Computed values

Compound	Space group	System	Method	Remark	IP [eV]
NaFeO<sub>6</sub>I	P312	(11-20) facet, 10.0 Å film	vdW-DF2	doubtful	7.05